{"compound": "CaAuAg", "space_group": "Imm2", "method": "AM05", "density of states within about 0.2 eV of the Fermi level [states/eV per atom]": 0.347}
{"compound": "InLa2Zn3Al4", "space_group": "P-4m2", "method": "MS-B86bl", "energy of formation [eV/atom]": -0.43}
{"compound": "alpha-WC", "system": "shear strain of +2.25% between the [0001] and [11-20] directions", "method": "HSE06", "theoretical band gap [eV]": 0.00, "experiment": "unstrained WC (P-6m2): band gap 0 eV (a metal, no gap)"}
{"compound": "Ag3SeF2", "space_group": "Immm", "method": "HISS", "remark": "doubtful: it relaxed to a cell whose proportions differ from the given one's by over 8%", "theoretical band gap [eV]": 0.00}
{"compound": "ZnSiN2", "space_group": "R3m", "system": "P = 5 GPa", "method": "HSE06+D3(BJ)", "theoretical smallest direct gap [eV]": 2.226}
{"compound": "Pb5C3Ge2", "space_group": "I-4m2", "method": "PBEsol", "energy of formation [eV/atom]": 1.10}
{"compound": "NaAlSe2", "space_group": "C2/c", "system": "(001) in-plane biaxial strain of -0.8%", "method": "HISS", "volume [Å³/atom]": 24.8}
{"compound": "TaIr2B4", "space_group": "Immm", "method": "HSE06", "density of states within about 0.2 eV of the Fermi level [states/eV per atom]": 0.145}